compound, symmetry, theory, remark, result
NaLiPd, Pnma, r2SCAN, -, flat-surface solar absorptance 35 %; −Re(ε)/Im(ε) at a wavelength of 633 nm 0.83; R at 633 nm 61 %; visible light transmission (VLT) at 10 nm film thickness 49 %
monoclinic Na₃LiTi₂O₆, C2/c, HSE06, without LO-TO splitting, maximum zone-center phonon frequency (no LO-TO splitting) 724 cm⁻¹
YGaS2, R3m, the Wannier-Mott model (on r²SCAN's masses and permittivity), by the Wannier-Mott model, calculated electron–hole binding energy counted in the optical gap E_opt 0.12 eV
orthorhombic NH₂F₇, Cmm2, r²SCAN+rVV10, -, mean atomic volume 10.8 Å^3/atom
CdIn, P4/mmm, r2SCAN, -, mass density 7.88 g/cm^3; cohesive energy E_c 1.70 eV per atom; DOS at E_F 0.41 per eV per atom
trigonal Lu₂WO₃F₆, P3c1, r2SCAN, -, mean atomic volume 17.1 Å^3/atom
tetragonal SrCoB, P4/nmm, PBEsol with the coupling to phonons, -, Sommerfeld coefficient 1.73 mJ/(mol K²)
triclinic Rb₂InCrI₆, P-1, r2SCAN, -, net magnetic moment μ 0.00 μ_B/atom
tetragonal ScNi₂GaAl₄, I4/mmm, PBEsol, -, electrical resistivity of a square nanowire 8 nm wide at room temperature 20.1 uOhm cm
K2Te3, Pnma, r2SCAN, -, mass density 4.00 g/cm^3; E_hull (compound itself excluded from the hull) -30 meV per atom; cohesive energy E_c 2.57 eV per atom
tetragonal KCu₂Se₂, I4/mmm, r2SCAN, -, "r2SCAN electron-phonon resistivity at room temperature in the lowest-resistivity direction 34.14 uOhm cm; r2SCAN electrical resistivity anisotropy ratio (max/min) 7.28; Ziman resistivity ρ_e-ph at T = 77 K 9.51 uOhm cm; phonon-limited temperature coefficient of resistivity α (r2SCAN, 300 K) 0.348 % per K; r2SCAN Drude scattering time τ at room temperature 14.6 fs; plasma energy ħω_p (r2SCAN) 2.65 eV"
cubic LiZrCu₄, F-43m, "r²SCAN, for the best-conducting or the mean polarisation", -, energy of the lowest-lying plasmon mode for the most conducting or the mean polarization 10.13 eV